According to rev-vdW-DF2//PBE0-D3(BJ), the gas-phase reaction SiHCl3 → SiCl2 + HCl (remark: not checked against measurements) has a ΔH_r(T = 298 K) of 207.7 kJ/mol. At the r2SCAN-D4//PBE0-D3(BJ) level, the gas-phase reaction Al(CH3CH(CH2)CH3)Br2 → Al(CH3)Br2 + CH3CHCH2 (remark: not checked against measurements) shows a ΔH_r(T = 298 K) of 79.9 kJ/mol. According to PW6B95-D3(BJ)//ωB97X-D3(BJ), the gas-phase conversion of MoO2F2 to MoO2(CH3O)F via protonolysis by CH3OH with release of HF (remark: the same calculation in ωB97M-V missed its lab check on transition metals' reaction enthalpies) has a ΔH_r(T = 298 K) of 2.7 kJ/mol. At the ωB97M(2)//PBE0-D3(BJ) level, the gas-phase reaction cyclo[CH2CH2CH2CH2CHCH] → cyclo[CH2CH2CHCH2CHCH] + H (remark: not checked against measurements) shows a ΔH_r(T = 298 K) of 415.2 kJ/mol. At the CCSD(T)//PBE0-D3(BJ) level, the gas-phase reaction AlEt3 + H2O → AlEt2(OH) + C2H6 (remark: not checked against measurements) shows a 298 K reaction enthalpy of -154.2 kJ/mol. According to ωB97M-V//ωB97X-D3(BJ), the gas-phase protolysis MoCp(CO)2(NO) + HCOOH → Mo(HCOO)(CO)2(NO) + CpH (remark: this method missed its lab check on transition metals' reaction enthalpies) has a ΔH_r(T = 298 K) of 95.0 kJ/mol, a ΔG_rxn (100 °C, 1 bar) of 91.4 kJ/mol, a ΔG_rxn (200 °C, 1 bar) of 90.3 kJ/mol, a ΔG_rxn (300 °C, 1 bar) of 89.3 kJ/mol and a ΔG_rxn (400 °C, 1 bar) of 88.3 kJ/mol. According to ωB97M-V//PBE0-D3(BJ), the gas-phase reaction Pt(MeCp)(CH3)3 → Pt(MeCp)(CH3) + C2H6 (remark: not checked against measurements; a ground state's spin is unsure) has a ΔH_r(T = 298 K) of 94.6 kJ/mol. At the CCSD(T)//PBE0-D3(BJ) level, the gas-phase reaction AlH2(N(CH3)2) → AlH2(CH3NCH2) + H (remark: not checked against measurements) shows a ΔH_r(T = 298 K) of 381.8 kJ/mol. At the CCSD(T)//ωB97X-D3(BJ) level, the silylation channel of the gas-phase SiH3N(CH3)2 + SiH4 reaction leading to Si2H6 + HN(CH3)2 (remark: not checked against measurements) shows a ΔH_r(T = 298 K) of 50.0 kJ/mol. According to PBE0-D3(BJ)//ωB97X-D3(BJ), the oxidative addition IrCl(CO)3(g) + H2(g) → IrH2Cl(CO)3(g) (remark: the same calculation in ωB97M-V missed its lab check on transition metals' reaction enthalpies) has a ΔH_r(T = 298 K) of -27.2 kJ/mol. At the PW6B95-D3(BJ)//ωB97X-D3(BJ) level, the gas-phase ligand exchange Ni(CH2CHCH2)Cp + Zn(C2H5)2 → Ni(C2H5)Cp + Zn(CH2CHCH2)(C2H5) (remark: not checked against measurements) shows a ΔH_r(T = 298 K) of 94.4 kJ/mol. At the PBE0-D3(BJ) level, the gas-phase reaction ZrH4 + HF → ZrH3F + H2 (remark: not checked against measurements) shows a 298 K reaction enthalpy of -235.8 kJ/mol and an entropy of reaction, ΔS_rxn (T = 298 K, P = 1 bar) of -9 J/(mol K). According to CCSD(T)//PBE0-D3(BJ), the gas-phase reaction BiH2(OH) → BiH + H2O (remark: not checked against measurements; spin-orbit coupling is treated only roughly) has a 298 K reaction enthalpy of -12.5 kJ/mol. According to PBE0-D3(BJ), the gas-phase reaction CuEt → CuH + C2H4 (remark: not checked against measurements) has a 298 K reaction enthalpy of 115.7 kJ/mol and an entropy of reaction, ΔS_rxn (T = 298 K, P = 1 bar) of 127 J/(mol K). At the ωB97M-V//PBE0-D3(BJ) level, the gas-phase reaction CH3C(O)CHO → OCHCO + CH3 (remark: not checked against measurements) shows a ΔH_r(T = 298 K) of 343.2 kJ/mol. At the r2SCAN-D4//ωB97X-D3(BJ) level, the gas-phase oxidative addition Rh(hfac)(CO)2 + SiH4 → RhH(SiH3)(hfac)(CO)2 (hfac: hexafluoroacetylacetonate) (remark: the same calculation in ωB97M-V missed its lab check on transition metals' reaction enthalpies) shows a ΔH_r(T = 298 K) of -6.7 kJ/mol. At the rev-vdW-DF2//PBE0-D3(BJ) level, the gas-phase reaction Sc(Me-amd)3 → Sc(CH3NC(CH3)NCH2)(Me-amd) + HMe-amd (HMe-amd: N,N'-dimethylacetamidine, Me-amd: N,N'-dimethylacetamidinate) (remark: not checked against measurements) shows a ΔH_r(T = 298 K) of 267.5 kJ/mol. At the r2SCAN+rVV10//PBE0-D3(BJ) level, the gas-phase reaction AlH2(iPr-amd) → AlH(iPr-amd) + H (iPr-amd: N,N'-diisopropylacetamidinate) (remark: not checked against measurements) shows a ΔH_r(T = 298 K) of 347.8 kJ/mol. According to r2SCAN-D4//ωB97X-D3(BJ), the gas-phase addition MoOCl4 + BCl3 → Mo(BCl2O)Cl5 (remark: not checked against measurements) has a ΔH_r(T = 298 K) of 5.8 kJ/mol. According to rev-vdW-DF2//PBE0-D3(BJ), the gas-phase reaction CH2CHCHCH2 → CH2CHCHCH + H (remark: not checked against measurements) has a ΔH_r(T = 298 K) of 462.9 kJ/mol. At the ωB97M(2)//PBE0-D3(BJ) level, the gas-phase reaction Ir(hfac)(cod) + H2 → IrH(cod) + Hhfac (cod: 1,5-cyclooctadiene, hfac: hexafluoroacetylacetonato) (remark: not checked against measurements) shows a 298 K reaction enthalpy of 223.3 kJ/mol. At the PBE0-D3(BJ) level, the gas-phase reaction Al(C2H5)Cl2 → Al(CH2)Cl2 + CH3 (remark: not checked against measurements) shows a ΔH_r(T = 298 K) of 344.4 kJ/mol and a ΔS_reaction (T = 298 K, P = 1 bar) of 159 J/(mol K). According to PBE0-D3(BJ)//ωB97X-D3(BJ), the gas-phase reaction Hf(CH3O)(MeCp)2(CH3) + B(OH)(OSiH3)2 → Hf(OB(OSiH3)2)(MeCp)2(CH3) + CH3OH (second reactant: a molecular model of boron's hydroxyl; surface modeled: silica) (remark: not checked against measurements) has a ΔH_r(T = 298 K) of -24.8 kJ/mol. According to PW6B95-D3(BJ)//ωB97X-D3(BJ), gas-phase ligand exchange between PtF6 and AlH3 to form PtHF5 and AlH2F (remark: not checked against measurements; a species has a lower, rearranged form; strong spin-orbit coupling is left out) has a ΔH_r(T = 298 K) of -289.2 kJ/mol.